Calculated properties

MnFe2Ni (P4/mmm), ε_[001] = -1%, uniaxial
functional: MEAM (force field)
cell volume per atom: 12 Å³ per atom

In2GaTe2S2 (Pm), ε_[100] = +3%, uniaxial
functional: PBE+D3(BJ)
cell length a: 7.593 Å
unit cell dimension b: 4.049 Å
lattice parameter c: 13.07 Å
volumetric mass density: 5.119 g/cm3
mean distance to the closest neighbouring atom: 2.588 Å
shortest Ga nearest-neighbour distance: 2.276 Å

NbMo2ReS8 (P-6m2), under biaxial strain of -0.5% in the (0001) plane
functional: PBE+D3(BJ)
strain perpendicular to the (0001) plane: 0.157 %

HfGeO4 (P-4m2)
functional: DFT-PBE
calculated band gap: 1.0 eV

NaMn2InTe4 (I-42m)
functional: DFT-PBE
directional harmonic mean hole mass ⟨1/mh*⟩⁻¹: 1.364 m0
highest spin moment of any atom: 4.016 Bohr magnetons

LaAlTa2O8 (P2)
functional: DFT-PBE
heat of formation: -3.0 eV/atom

HfNbCN (R3m)
functional: DFT-r2SCAN
cell volume per atom: 11 Å³ per atom

B3 aluminium phosphide, under biaxial strain of +0.8% in the (110) plane
functional: MACE-MPA-0 (machine-learned potential)
strain energy: 1.522 meV per atom
avg. in-plane stress (+ = tension): 1.472 GPa